| formula | symmetry | functional | remark | ΔE$_{mix}$ vs. P2 HfTiCl$_8$ and P2 HfTiBr$_8$ [meV per atom] |
|---|---|---|---|---|
| HfTiBrCl$_7$ | P1, No. 1 | hybrid DFT (HSE06) | doubtful: it includes the strain energy of another functional's geometry | 2.963 |